Simulation summary

Formula & Method & d(Rh–Cl) in the adsorbate [angstrom] \\
\hline
adsorbed RhCl(CO)2 on the Si-terminated (011) surface of MnP-type RhSi (axis convention b < a < c) & rev-vdW-DF2 & 2.63 \\